crystal & case & theory & remark & result \\
\hline
pristine Ru(0001) & reaction Hf(NMe2)4 → Hf(NMe2)3* + NMe2* (Hf(NMe2)4 = tetrakis(dimethylamido)hafnium) at a full inhibitor layer of butanal (bound by butanal → C4H7O* + ½ H2; 3.8 per nm²), less one molecule per cell,, surface cell area 1.57 nm² & rev-vdW-DF2//r²SCAN+rVV10 & not checked against measurements; the inhibitors move aside, over an unknown barrier & reaction energy before product desorption, relative to the separated reactants -1.09 eV \\
clean (10-10)-oriented GaN surface & reaction Mg(C5H5)2(g) → MgC5H5* + C5H5* (dissociative adsorption; MgC5H5 goes to the N atom and C5H5 to the Ga atom) at two bonded surface atoms (bare Ga and bare N), 1.32 nm² supercell & HSE06-D3(BJ)//r²SCAN+rVV10 & not checked against measurements & best-site reaction energy, separated reactants to product (best of the sites found) -1.44 eV \\